Calculated properties

crystal & symmetry & case & functional & cell volume per atom [A^3/atom] \\
\hline
TiTa & Cmmm & +0.5% biaxial strain in the (010) plane & EAM (force field) & 18.0 \\